monoclinic hafnium oxide (space group P21/c, no. 14), Si–W complex (Si_Hf–W_Hf), charge -1, spin 1/2, about C1 symmetry, nucleus: O with 1 W at 2.06 Å and 2 Hf at 2.09 to 2.14 Å, 2.06 Å from the atom with the most spin; DD-PBE0 on HSE06 geometries (remark: may be spin-contaminated); isotropic hyperfine parameter a for ¹⁷O 51.0 MHz; uniaxial hyperfine constant b of the oxygen-17 nucleus (A∥ = a + 2b) 6.52 MHz; ¹⁷O quadrupole coupling constant -2.17 MHz; spin density integrated over the atom's Voronoi cell 0.018 electrons
alpha-alumina, Ca–vacancy complex (Ca_Al–Va_O), charge 0, spin 1/2, about C1 symmetry, nucleus: O with 4 Al at 1.87 to 2.04 Å, 1.95 Å from the atom with the most spin; r²SCAN on HSE06 geometries (remark: in a test radical the isotropic part was over 25% off the all-electron value); isotropic hyperfine parameter a for ¹⁷O -22.5 MHz; uniaxial hyperfine constant b of the oxygen-17 nucleus (A∥ = a + 2b) -4.67 MHz